DFT results

v2-sregTM run on ordered PtS0.6Se1.2Te0.2 in No. 156, +1.5% biaxial strain in the (0001) plane finished: D(E) averaged from about 0.4 eV below to about 0.4 eV above EF = 0.267 states/eV per atom
mBEEF run on CuRh5Os2 in No. 139 finished: D(E) averaged from about 0.4 eV below to about 0.4 eV above EF = 1.212 states/eV per atom
AM05 run on ZnPtFeTi in No. 216 finished: D(E) averaged from about 0.4 eV below to about 0.4 eV above EF = 0.402 states/eV per atom
HSE06 hybrid DFT run on La4In5S13 in Pbam finished: D(E) averaged from about 0.4 eV below to about 0.4 eV above EF = 0.115 states/eV per atom